CaRh₃InGe in No. 187 by DFT-PBEsol (remark: without LO-TO splitting) -> top optical phonon 276 cm-1